First-principles data

Calculations on Cd4SeO3 (P-43m) with HSE06 hybrid DFT yield a calculated bandgap of 0.48 eV.
Calculations on ZrHf₂Ru (P4mm, #99) with optPBE-vdW yield a cell volume per atom of 19.9 Å³ per atom.